PET-MAD run on V3GaN(130) slab in Cmcm finished: adsorption energy of intact N2 from a machine-learned potential, with geometries optimized by the same potential = -0.75 eV
PET-MAD run on ZrWRu2P2(11-1) slab in P21/m finished: adsorption energy of intact N2 from a machine-learned potential, with geometries optimized by the same potential = -1.85 eV
PET-MAD run on NdPtSi in I41md, (112) surface finished: adsorption energy of intact N2 from a machine-learned potential, with geometries optimized by the same potential = -0.45 eV
PET-MAD run on ZrRuSi(101) slab in Pnma finished: adsorption energy of intact N2 from a machine-learned potential, with geometries optimized by the same potential = -1.30 eV